Calculated properties

formula, space group, method, heat of formation [eV per atom]
Cd2HgBeTe4, Cm, PET-OMat-S (machine-learned potential), -0.3